DFT results

Calculations on La5AuZn2 (I4/mcm, #140) with r2SCAN yield a principal EFG component Vzz at the Au site of -9.04 ×10²¹ V/m², a (Vxx − Vyy)/Vzz at the Au site of 0.00, a magnitude of e²qQ/h at the Au site of 120 MHz and a highest Au NQR frequency of 59.8 MHz. Calculations on ordered KHg0.5Cd0.5Br3 (R3, #146) with r²SCAN+rVV10 yield a principal EFG component Vzz at the Hg site of 3.43 ×10²¹ V/m², a (Vxx − Vyy)/Vzz at the Hg site of 0.00, a magnitude of e²qQ/h at the Hg site of 32.1 MHz and a highest Hg NQR frequency of 16.0 MHz. Calculations on holes in the valence band of ThCr2B6 (Immm, #71) with HSE06 with spin–orbit coupling yield a (PF/τ)_max (300 K) of 0.59 ×10¹⁰ W/(m K² s), a (PF/τ)_max (600 K) of 2.9 ×10¹⁰ W/(m K² s) and a (PF/τ)_max (900 K) of 4.9 ×10¹⁰ W/(m K² s). With r²SCAN with HSE06 band edges, we obtain for Al on Ti's site in CaHfTi2O7 (P-1) (site 2i at 0.37 0.13 0.75, in the growth that favours it most) an energy of formation for net charge 0 with the electron chemical potential at the VBM of 1.59 eV. With r2SCAN, we obtain for HfIrZn11 (C2/m, #12) a principal EFG component Vzz at the Hf site of -9.14 ×10²¹ V/m², a (Vxx − Vyy)/Vzz at the Hf site of 0.71, a magnitude of e²qQ/h at the Hf site of 745 MHz, a highest Hf NQR frequency of 151 MHz, a principal EFG component Vzz at the Ir site of -4.22 ×10²¹ V/m² and a (Vxx − Vyy)/Vzz at the Ir site of 0.99. Calculations on FeCo6 (R-3m, #166) with r²SCAN with spin–orbit coupling yield a MAE density of -0.056 MJ/m³ and a MAE of -0.0039 meV per magnetic atom. Calculations on NiPd14Sb (Amm2) with r²SCAN with spin–orbit coupling yield a MAE density of 0.033 MJ/m³ and a MAE of 0.049 meV per magnetic atom. Calculations on P-62m TaN(10-10) on Pm-3m KMnF3(111) with r²SCAN+rVV10 yield a minimum distance across the interface d_min of 2.16 angstrom and an interfacial dipole of 0.43 eV. Calculations on a W_Y center in orthorhombic yttrium tungstate (Pbcn, #60) with r²SCAN with HSE06 band edges (remark: further charges may be stable) yield a triple donor level (2+/3+) above Ev of 2.04 eV, a triple donor level (2+/3+) below Ec of 4.11 eV, a double donor level (1+/2+) above Ev of 3.04 eV, a double donor level (1+/2+) below Ec of 3.12 eV, a donor level (0/1+) above Ev of 3.95 eV and a donor level (0/1+) below Ec of 2.20 eV. With r²SCAN with spin–orbit coupling, we obtain for Y2FeZn (P4/mmm, #123) an orbital magnetic moment of yttrium with spins along c of -0.005 μ_B. With HSE06 with spin–orbit coupling, we obtain for holes in Ba3Sn2O7 (I4/mmm) a Seebeck coefficient at 900 K and a carrier concentration of 1e+18 cm⁻³ of 859 uV/K, a Seebeck coefficient at 900 K and a carrier concentration of 1e+19 cm⁻³ of 661 uV/K, a Seebeck coefficient at 900 K and a carrier concentration of 1e+20 cm⁻³ of 463 uV/K and a Seebeck coefficient at 900 K and a carrier concentration of 1e+21 cm⁻³ of 267 uV/K. Calculations on a vanadium substitutional on calcium in orthorhombic Ca3AsN (site 4c at 0.01 0.25 0.04, in the growth that favours it most) with r²SCAN with HSE06 band edges yield an energy of formation for net charge +3 with the electron chemical potential at the VBM of -0.43 eV and an energy of formation for net charge +2 with the electron chemical potential at the VBM of -0.29 eV. With r2SCAN, we obtain for Pd3AuSb6Te2 (R-3, #148) a magnitude of e²qQ/h at the Au site of 31.5 MHz and a highest Au NQR frequency of 15.7 MHz. With r²SCAN+rVV10 with HSE06 band edges, we obtain for the trigonal tellurium(10-10)/tetragonal bismuth oxyfluoride (001) heterointerface (remark: this method missed its lab check) a CBO (Te − BiOF) of -1.14 eV. With r²SCAN+rVV10, we obtain for RbTlAu2Se2 (Amm2, #38) a (Vxx − Vyy)/Vzz at the Tl site of 0.69. With r²SCAN+rVV10, we obtain for RbCeAuTe3 (Cmcm, #63) a principal EFG component Vzz at the Au site of -5.40 ×10²¹ V/m² and a (Vxx − Vyy)/Vzz at the Au site of 0.07. With r2SCAN, we obtain for the 193Ir Mössbauer spectrum of IrGa2Al (Cmcm) a ΔEQ(Ir) of 3.36 mm/s, a principal EFG component Vzz at the Ir site of 20.7 ×10²¹ V/m² and a (Vxx − Vyy)/Vzz at the Ir site of 0.56. With r²SCAN+U+rVV10, we obtain for Ag3MnBr2Cl6 (P-1) an E_above_hull of 42 meV/atom, a total density of states (TDOS) at EF of 0.35 per eV per atom, a bare linear specific-heat coefficient γb of 9.8 mJ/(mol K²) and a density of 4.39 g/cm^3. With r2SCAN, we obtain for w-indium mononitride (at 300 K) a cubic-to-harmonic force ratio in percent at classical thermal displacements of 17, a percent 4-phonon contribution to τ⁻¹ of heat-carrying phonons of 10 and a wave-like tunneling share of κL in percent of 0.00. With r²SCAN+rVV10 with HSE06 band edges, we obtain for cubic copper disulfide (100)/monoclinic bismuth diselenide (100) (remark: this method failed a lab check: a barrier's change between two metals on one substrate) a Schottky barrier Φn of 0.48 eV and a Schottky barrier Φp of 0.23 eV. Calculations on a Ge_i center in Li2GeO3 (lithium metagermanate) (Cmc2_1, #36) with r²SCAN with HSE06 band edges (remark: further charges may be stable) yield an emission linewidth at 300 K for electron capture by the +4 charge state of 0.69 eV. Calculations on Ca3Tm2UN6 (C2/m, #12) with r2SCAN (remark: 4f levels left out) yield a heat of formation with spin-orbit effects included of -1.749 eV atom⁻¹. Calculations on a Ni_Mg center in ordered Mg0.75Hg0.25O (Cmmm, #65) (site 2a at 0 0 0, in equilibrium with the phases into which the crystal would decompose) with r²SCAN with HSE06 band edges yield an energy of formation for net charge +1 with the electron chemical potential at the VBM of -1.14 eV and an energy of formation for net charge 0 with the electron chemical potential at the VBM of 0.20 eV. With r2SCAN, we obtain for TiPt2Cu (Pmmn, #59) a principal EFG component Vzz at the Pt site of -10.2 ×10²¹ V/m² and a (Vxx − Vyy)/Vzz at the Pt site of 0.34. Calculations on electron transport in C6H8O4Zn (P-1, #2) with r²SCAN with spin–orbit coupling (remark: The electrons are so heavy that they may hop rather than move in bands, which the calculation assumes) yield a (PF/τ)_max (600 K) of 12 ×10¹⁰ W/(m K² s) and a (PF/τ)_max (900 K) of 13 ×10¹⁰ W/(m K² s). Calculations on 193Ir Mössbauer spectroscopy of Ti3IrO (Cmcm, #63) with r2SCAN yield a ΔEQ(Ir) of 3.81 mm/s, a principal EFG component Vzz at the Ir site of 23.1 ×10²¹ V/m² and a (Vxx − Vyy)/Vzz at the Ir site of 0.67. Calculations on Sr6PdPt (Amm2) with r²SCAN+rVV10 yield a principal EFG component Vzz at the Pt site of -11.7 ×10²¹ V/m² and a (Vxx − Vyy)/Vzz at the Pt site of 0.88. Calculations on VRu2Ir (Ama2) with r2SCAN yield a magnitude of e²qQ/h at the Ir site of 44.9 MHz and a highest Ir NQR frequency of 24.7 MHz. With r²SCAN with spin–orbit coupling, we obtain for ZrNbCr (Imma, #74) a MAE density of 0.036 MJ/m³ and a MAE of 0.012 meV per magnetic atom. Calculations on SrPdAu4In (I-4m2, #119) with r2SCAN yield a principal EFG component Vzz at the Au site of -18.3 ×10²¹ V/m² and a (Vxx − Vyy)/Vzz at the Au site of 0.70. Calculations on CoAuSe2 (P2_1/m, #11) with r2SCAN yield a principal EFG component Vzz at the Au site of -39.8 ×10²¹ V/m² and a (Vxx − Vyy)/Vzz at the Au site of 0.02. With r²SCAN+rVV10, we obtain for TlAg2AuBr8 (P-1, #2) a magnitude of e²qQ/h at the Au site of 69.4 MHz and a highest Au NQR frequency of 35.6 MHz.